First-principles data

## Al substituting for Ga together with added F near the amorphous SiO$_{2}$/amorphous InGaZnO$_{4}$ interface (structural model 2), 6.4 Å into the amorphous InGaZnO4 from interface 1
hybrid DFT (HSE06) results
remark: one site in one model; the passivant doesn't stay bonded at the defect; not checked against measurements
binding energy relative to interstitial F 7.0 Å into amorphous InGaZnO$_{4}$, bound positive, Fermi level at the amorphous InGaZnO$_{4}$ conduction band edge: 0.03 eV